Simulation summary

| formula | space group | functional | density of states within about 0.2 eV of the Fermi level [states/eV per atom] |
|---|---|---|---|
| B2 NiSi | Pm-3m | PBE+SOC | 0.326 |